{"formula": "aluminium nitride", "case": "zinc dopant on an aluminum site adjacent to a nitrogen-site vacancy, net spin moment: 0 μB for charge +2, 1 μB for charge +1", "xc": "r2SCAN", "remark": "this method missed its lab check", "ε(+/2+) − Ev [eV]": 0.73, "Ec − ε(+/2+) [eV]": 4.17}
{"formula": "ruthenium monosilicide", "sg": "No. 221", "case": "Ag solute, element-rich limits at μi = μi(pure element) or where a vacancy formation energy reaches zero, other compounds neglected", "xc": "RPBE on r2SCAN geometries", "remark": "not checked against measurements; this route is in doubt", "Ru-rich equilibrium activation enthalpy of interstitial diffusion, with its most stable site as the zero of energy [eV]": 7.37, "Si-rich equilibrium activation enthalpy of interstitial diffusion, with its most stable site as the zero of energy [eV]": 6.90}